formula; space group; theory; calculated band gap with spin-orbit coupling [eV]
LaPt3S4; Pm-3n, no. 223; HSE06; 0.00